SrGa2TiO6 (R3m), no spin by r²SCAN => average volume per atom 11.3 Å³/atom